Calculated properties

Task: estimate the r²SCAN on r²SCAN+rVV10 geometries result for a Zr atom (in C9H24N3Zr; bonded to 3 N, and to 2 N of the surface) of the adsorbed product of the step N-H* + Zr(NEtMe)4 → N-Zr(NEtMe)3* + HNEtMe on NH2- and NH-covered beta-phase Si3N4(0001) (6.0 and 6.0 per nm², respectively) (θ = 0.67 nm⁻²) (remark: the product may have lower forms).
Answer: ground-state QTAIM charge of Zr 2.40 e, Bader charge on Zr in the core-hole state, including the charge of the hole 2.31 e and Bader electrons gained by the adsorbate upon core-hole creation (overestimates the charge transfer) 0.34

Q: What does r2SCAN meta-GGA give for a complex of a Sc atom occupying a Hf lattice site and interstitial H in HfZrO4 in Pc, #7 (-2 charge state, polar o-phase, Hf and Zr ordered on alternate (001) planes)?
A: The net Bader charge of one zirconium atom located 5.2 Å from the centre of the defect is 2.66 e.

Q: What does r2SCAN meta-GGA give for a complex of a Si atom occupying an Al lattice site and a Zr atom occupying an Al lattice site in alpha-Al2O3 (charge -2, atom: Zr with 6 O at 1.99 to 2.25 Å, part of the defect)?
A: The Zr Bader charge q (ground state) is 2.38 e.

Task: estimate the r2SCAN meta-GGA result for a complex of a La atom occupying a Zr lattice site and a P atom occupying a Si lattice site in zircon (ZrSiO4) (charge state -2).
Answer: net Bader charge of one zirconium atom located 4.3 Å from the centre of the defect 2.69 e, average Bader charge of 2 O atoms 4.6 Å from the defect center (lower-valued of 2 types at that distance) -1.50 e and net Bader charge of one oxygen atom located 4.6 Å from the center of the defect, for the higher-valued of 2 kinds of site there -1.45 e

Task: estimate the r2SCAN meta-GGA result for vacancy-mediated Zr diffusion in MoP in P-6m2, #187 (occupying the Mo lattice site, associated with a missing Mo atom) (remark: a structure wasn't relaxed in its final electronic state).
Answer: net atomic charge of Zr from Bader analysis, lowest-energy state 1.61 e, magnetic moment of the zirconium atom in the minimum-energy configuration 0 μ_B, defect-induced volume change upon relaxation, lowest-energy state 5.1 Å3, shortest Zr-P distance in the lowest-energy state 2.53 angstrom and shortest Zr-Mo distance in the lowest-energy state 3.20 angstrom

Q: What does r²SCAN on r²SCAN+rVV10 geometries give for a surface Zr atom (bonded to 6 O, and to Cl of the adsorbate; 0.9 Å below the adsorbate-free surface's top heavy atom; one of 2 alike) beside intact adsorbed SiCl4 on clean monoclinic ZrO2(-111) slab (θ = 0.75 nm⁻²) (remark: at best metastable, as a reacted form is lower)?
A: The ground-state QTAIM charge of Zr is 2.65 e and the Bader charge on Zr in the core-hole state, including the charge of the hole is 2.68 e.

Task: estimate the r2SCAN meta-GGA result for a complex of a Zn atom occupying a Ga lattice site and a Zr atom occupying a Ga lattice site in monoclinic Ga2O3 (charge 0, on the Ga site with 6 O at 1.94 to 2.07 Å, atom: Zr with 6 O at 1.97 to 2.23 Å, part of the defect).
Answer: Zr Bader charge q (ground state) 2.67 e

Q: What does r2SCAN meta-GGA give for vacancy-mediated Zr diffusion in Al3Sc in Pm-3m, #221 (starting from Zr_Al + V_Al, lowest-energy pair with Zr moved to the Sc site)?
A: The Bader charge on Zr at the saddle point is 0.48 e, the Zr magnetic moment at the saddle point is 0 μ_B, the relaxation volume ΔV_rel at the transition state is 15.3 Å3, the minimum Zr-Al distance at the transition state is 2.84 angstrom and the minimum Zr-Sc distance at the transition state is 2.97 angstrom.

Q: What does r2SCAN meta-GGA give for Zr interstitial in a-TiB2 (inserted into the largest voids, then relaxed, average over sites) (remark: a learned potential made the glass)?
A: The QB(Zr) at the TS of the lowest-Ea hop is 1.14 e, the volume assigned to zirconium by Bader partitioning at the transition state of the lowest-activation-energy hop is 14.3 Å3, the atomic magnetic moment of Zr at the saddle of the minimum-barrier hop is 0 μ_B and the NN distance of Zr (saddle point, lowest-barrier hop) is 2.27 angstrom.

Q: What does r2SCAN meta-GGA give for a complex of a Sc atom occupying an Al lattice site and a Zr atom occupying an Al lattice site in wurtzite AlN (charge +1, atom: Zr with 4 N at 2.03 to 2.06 Å, part of the defect)?
A: The Zr Bader charge q (ground state) is 2.25 e.